Calculated properties

At the r2SCAN level, InP in F-43m (under equibiaxial tensile strain in the (100) plane, relaxed along the normal) shows a normal stress σ along the in-plane [010] direction at the highest point of the stress-strain curve (σ > 0 in tension) of 11.3 GPa, an in-plane normal stress perpendicular to [010] at maximum stress (tension positive) of 11.3 GPa, a minimum In–P distance at maximum stress among atoms that are neighbors in the unstrained crystal of 2.75 Å and a max. In-P interatomic distance at max. stress (zero-strain neighbor list) of 2.75 Å.

At the r2SCAN level, GaAs in F-43m (uniaxial strain ⊥ (100), zero transverse strain) shows a normal stress σ along the in-plane [010] direction at the highest point of the stress-strain curve (σ > 0 in tension) of 4.16 GPa, an in-plane normal stress perpendicular to [010] at maximum stress (tension positive) of 4.16 GPa, a minimum Ga–As distance at maximum stress among atoms that are neighbors in the unstrained crystal of 2.78 Å and a max. Ga-As interatomic distance at max. stress (zero-strain neighbor list) of 2.78 Å.

At the r2SCAN level, NiSi in Pnma (MnP-type, b < a < c, equibiaxial tensile strain in the (010) plane, relaxed along the plane normal) shows a normal stress σ along the in-plane [100] direction at the highest point of the stress-strain curve (σ > 0 in tension) of 3.18 GPa, an in-plane normal stress perpendicular to [100] at maximum stress (tension positive) of 2.99 GPa, a shortest interatomic distance d(Ni–Ni) at the highest stress for pairs that were neighbours before straining of 2.7 Å, a d_max(Ni–Ni) at peak stress over the neighbour pairs of the undeformed lattice of 2.71 Å, a minimum Ni–Si distance at maximum stress among atoms that are neighbors in the unstrained crystal of 2.28 Å and a max. Ni-Si interatomic distance at max. stress (zero-strain neighbor list) of 2.39 Å.

At the r2SCAN level, TiN in Fm-3m (uniaxial strain ⊥ (111), zero transverse strain) (remark: past the first instability in r2SCAN) shows a normal stress σ along the in-plane [1-10] direction at the highest point of the stress-strain curve (σ > 0 in tension) of 12.3 GPa, an in-plane normal stress perpendicular to [1-10] at maximum stress (tension positive) of 12.3 GPa, a minimum Ti–N distance at maximum stress among atoms that are neighbors in the unstrained crystal of 2.47 Å and a max. Ti-N interatomic distance at max. stress (zero-strain neighbor list) of 2.47 Å.

According to r2SCAN, Ir in Fm-3m (uniaxial strain ⊥ (110), zero transverse strain) (remark: past the first instability in r2SCAN) has a normal stress σ along the in-plane [001] direction at the highest point of the stress-strain curve (σ > 0 in tension) of 28.7 GPa, an in-plane normal stress perpendicular to [001] at maximum stress (tension positive) of 20.9 GPa, a shortest interatomic distance d(Ir–Ir) at the highest stress for pairs that were neighbours before straining of 2.72 Å and a d_max(Ir–Ir) at peak stress over the neighbour pairs of the undeformed lattice of 3.13 Å.

At the r2SCAN level, SiO2 in P3121 (low-quartz structure, uniaxial strain ⊥ (10-10), laterally clamped) shows a normal stress σ along the in-plane [-12-10] direction at the highest point of the stress-strain curve (σ > 0 in tension) of 6.96 GPa, an in-plane normal stress perpendicular to [-12-10] at maximum stress (tension positive) of 14.3 GPa, a minimum Si–O distance at maximum stress among atoms that are neighbors in the unstrained crystal of 1.63 Å and a max. Si-O interatomic distance at max. stress (zero-strain neighbor list) of 1.85 Å.

At the r2SCAN level, Al2O3 in R-3c (corundum prototype, 1D strain along the normal to (0001), transverse lattice vectors frozen) (remark: past the first instability in r2SCAN) shows a normal stress σ along the in-plane [2-1-10] direction at the highest point of the stress-strain curve (σ > 0 in tension) of 7.75 GPa, an in-plane normal stress perpendicular to [2-1-10] at maximum stress (tension positive) of 7.75 GPa, a minimum Al–O distance at maximum stress among atoms that are neighbors in the unstrained crystal of 1.89 Å and a max. Al-O interatomic distance at max. stress (zero-strain neighbor list) of 2.19 Å.

According to r2SCAN, Si in Fd-3m (under equibiaxial tensile strain in the (110) plane, relaxed along the normal) has a normal stress σ along the in-plane [001] direction at the highest point of the stress-strain curve (σ > 0 in tension) of 19.2 GPa, an in-plane normal stress perpendicular to [001] at maximum stress (tension positive) of 18.2 GPa, a shortest interatomic distance d(Si–Si) at the highest stress for pairs that were neighbours before straining of 2.45 Å and a d_max(Si–Si) at peak stress over the neighbour pairs of the undeformed lattice of 2.78 Å.

According to r2SCAN, NiAl in Pm-3m (uniaxial strain ⊥ (111), zero transverse strain) (remark: past the first instability in r2SCAN) has a normal stress σ along the in-plane [1-10] direction at the highest point of the stress-strain curve (σ > 0 in tension) of 14.9 GPa, an in-plane normal stress perpendicular to [1-10] at maximum stress (tension positive) of 14.9 GPa, a minimum Ni–Al distance at maximum stress among atoms that are neighbors in the unstrained crystal of 2.56 Å, a max. Ni-Al interatomic distance at max. stress (zero-strain neighbor list) of 3.15 Å, a shortest interatomic distance d(Ni–Ni) at the highest stress for pairs that were neighbours before straining of 3.14 Å and a d_max(Ni–Ni) at peak stress over the neighbour pairs of the undeformed lattice of 3.14 Å.

According to r2SCAN, TiSi2 in Fddd (C54 structure, axes b < a < c, in biaxial tension in (001), equal strains in the plane, free along its normal) has a normal stress σ along the in-plane [100] direction at the highest point of the stress-strain curve (σ > 0 in tension) of 19.8 GPa, an in-plane normal stress perpendicular to [100] at maximum stress (tension positive) of 21.7 GPa, a shortest interatomic distance d(Si–Si) at the highest stress for pairs that were neighbours before straining of 2.65 Å, a d_max(Si–Si) at peak stress over the neighbour pairs of the undeformed lattice of 3.39 Å, a minimum Ti–Si distance at maximum stress among atoms that are neighbors in the unstrained crystal of 2.58 Å and a max. Ti-Si interatomic distance at max. stress (zero-strain neighbor list) of 3.29 Å.

At the r2SCAN level, Ge in Fd-3m (in biaxial tension in (100), equal strains in the plane, free along its normal) shows a normal stress σ along the in-plane [010] direction at the highest point of the stress-strain curve (σ > 0 in tension) of 10.7 GPa, an in-plane normal stress perpendicular to [010] at maximum stress (tension positive) of 10.7 GPa, a shortest interatomic distance d(Ge–Ge) at the highest stress for pairs that were neighbours before straining of 2.63 Å and a d_max(Ge–Ge) at peak stress over the neighbour pairs of the undeformed lattice of 2.63 Å.